Simulation summary

We ran r²SCAN on AlPt2Ca2 (Immm) and found that its elastic tensor component C44 is 25.2 GPa, its elastic tensor component C55 is 33.1 GPa and its elastic tensor component C66 is 53.6 GPa.